According to SevenNet-l3i5 (machine-learned potential), Sb replacing Sn in Ti6BSn2 (P-62m, no. 189) (1 in every 6 substituted) has a substitution energy of -0.5 eV. At the DFT-PBEsol level, a neutral vacant Ga site (site 2 of 2) in intermetallic LiCdGa2 (P2/m, no. 10) (24-site supercell) shows a mean outward shift of the defect site's first shell of neighbours of -0.032 Å and a largest shift of a host atom of 0.110 Å.